SrSc2HfO6 (space group R-3) by MACE-MPA-0 (machine-learned potential) → lowest optical phonon at the zone centre (negative if imaginary) 95.95 cm⁻¹
trigonal TlCdAsCl<sub>6</sub> (space group P312) by DFT-LDA → volume 27.2 Å³/atom
trigonal Cd<sub>3</sub>Zn<sub>3</sub>S<sub>5</sub>Te (space group P3m1) by BEEF-vdW → volume 25.0 Å³/atom
NiPtBi2 (space group P-3m1) by HSE → elastic Debye temperature 197.8 K
orthorhombic CN (space group Pnnm), -1.5% (010) biaxial strain by HSE → longest distance from C to its first shell of neighbours 1.584 Å, strain normal to the (010) plane 0.849 %
tetragonal Nb<sub>4</sub>CuIn (space group I422) by GGA-PBEsol → density of states within about 0.2 eV of the Fermi level 0.852 states/eV per atom, shear modulus (Hill average) 70.86 GPa, Young's modulus (Hill average) 186.8 GPa, elastic constant C11 247.1 GPa, elastic constant C12 143.7 GPa, elastic constant C13 123.0 GPa
InAl3AsSb3 (space group Cm) by HSE → calculated band gap 0.99 eV
Ca6SnSe2S6 (space group Fm-3m) by TPSS → mean electron mass 0.38 m_e
tetragonal CoRh<sub>2</sub>Pt (space group I-4m2) by SevenNet-0 (machine-learned potential) → shear modulus (Hill average) 70.37 GPa, Young's modulus (Hill average) 192.9 GPa, elastic constant C11 294.2 GPa, elastic constant C12 230.3 GPa, elastic constant C13 221.3 GPa, elastic constant C33 305.2 GPa
orthorhombic TiTa<sub>2</sub>C<sub>2</sub> (space group Immm) by HSEsol+SOC → density of states within about 0.2 eV of the Fermi level 0.288 states/eV per atom
Hf4RhZn (space group P4/mmm), +1% biaxial strain in the (001) plane by r2SCAN+SOC → volume 19.2 Å³/atom
trigonal Zn<sub>2</sub>Hg<sub>4</sub>Se<sub>5</sub>Te (space group P3m1), ε<sub>biax</sub> = +3% in the (10-10) plane, all other strains zero by r²SCAN → energy relative to the unstrained cell 17.21 meV/atom, mean in-plane stress, positive in tension 3.066 GPa
Ru2AlSn (space group P4/mmm) by r²SCAN → longitudinal speed of sound in a polycrystal 6.191 km/s, transverse speed of sound in a polycrystal 3.476 km/s, elastic Debye temperature 468.3 K
Cs2SI2Cl2Br2 (space group Fmmm) by r²SCAN (remark: doubtful) → mean electronic relative permittivity 6.038, long-wavelength refractive index (mean over directions) 2.457
tetragonal ordered Sc<sub>0.5</sub>Ga<sub>0.5</sub>N (space group P4/nmm) by GGA-PBEsol → bulk modulus 212 GPa
cubic zirconium mononitride, uniaxial [001] strain of -1.2% by r²SCAN → phonon-limited resistivity at 300 K 13.9 μΩ cm; vs lab value: unstrained ZrN (NaCl type, Fm-3m): resistivity 13.6 μΩ cm (298 K)